We ran HSE06 on Ce at the Mg position in normal spinel magnesium aluminate and found that its shortest Ce–O bond length, q = +2 is 2.05 Å, its displacement of Ce from the lattice site in charge state +2 is 0.00 Å, its shortest Ce–O bond length, q = +1 is 2.13 Å, its displacement of Ce from the lattice site in charge state +1 is 0.01 Å, its shortest Ce–O bond length, q = 0 is 2.16 Å and its displacement of Ce from the lattice site in charge state 0 is 0.00 Å.

We ran r2SCAN with half a core hole on an O atom (neighbours In at 2.05 Å (which has 4 O), In at 2.07 Å (5 O), In at 2.12 Å (5 O); 2.22 Å from the defect) at an O vacancy (charge +2; the missing O was bonded to 2 In and 2 Ga; nearest metals In at 2.2 Å, In at 2.5 Å, Ga at 2.5 Å, Ga at 2.6 Å and In at 3.0 Å) in a-In–Ga–Zn–O with cation ratio In:Ga:Zn = 2:1:1 (remark: such values missed their lab check; a learned potential made the glass; includes a lasting rearrangement of the glass) and found that its O K-edge absorption onset shift relative to the same atom without the defect is 0.37 eV and its O K-edge XAS centroid shift vs. the same atom in the defect-free structure is -0.16 eV.

When the band of the Hf-O stretch of OH bonded to Hf (mixed with the motion of the slab's own bonds; the higher in wavenumber of 2 such; one mode per cell) at the reacting site after the step Hf-O-H* + SiH(NMe2)3 → Hf-O-SiH(NMe2)2* + HNMe2 (earlier: HfCl4 binds at O-H and loses Cl as HCl, then H2O replaces the grafted group's Cl with OH, releasing HCl (three times)) on α-cristobalite SiO2(101) with 4.9 single silanols per nm² (1.6 nm² cell) is calculated with r2SCAN+rVV10 (remark: such values missed their lab check in r2SCAN+rVV10; the product may have lower forms; less sure, as it couples to atoms that were held), the harmonic wavenumber is 673 1/cm and the harmonic frequency ω of the deuterated analog (D for H) is 652 1/cm.

We ran r2SCAN-D4//rev-vdW-DF2 on gaseous YbC10H12N in the saturated vapor over solid Yb2(C5H5)4(NH2)2 (molecular crystal, space group I222) (remark: the same calculation in rev-vdW-DF2 missed its lab check on differences between like compounds; melting and decomposition are ignored; this method overstates metal-organics' vapor pressures, on average over tenfold) and found that its mol. frac. at temp. where VP is 1 Torr is 8.6e-08.